DFT results

According to RPBE ΔSCF on r2SCAN+rVV10 geometries, a surface Ta atom (bonded to 10 Ta, and to 2 C and Mg of the adsorbate; 0.3 Å above the adsorbate-free surface's top heavy atom; one of 3 alike) beside reacted MgCp2 (split into C10H8Mg (on Ta) and 2 × H (on Ta)) on pristine Ta(110) (coverage 0.81 per nm²) (remark: its lab check passed, but had no case like this; other products may be lower) has a Ta 4f7/2 core-level binding energy (CLBE, Fermi-level reference, aligned to one measured peak) of 22.17 eV and a Ta 4f7/2 BE shift from the substrate signal of 0.61 eV.